Computed values

PBEsol run on Ba2BiBr [R-3m], on the lattice of Ba2BiI finished: calculated smallest direct gap = 0.930 eV
PBEsol run on BiTiF6 [R-3], +0.75% uniaxial strain along [0001] finished: volume = 16.4 Å³ per atom
r2SCAN run on MgNbFeAl [F-43m], on the lattice of MgNbRuAl finished: bulk modulus = 84 GPa
r2SCAN run on Ba5Ga [P4/mmm] finished: lattice constant a = 4.222 Å, lattice constant c = 18.33 Å, density = 3.844 g/cm³, mean distance to the nearest neighbour = 3.872 Å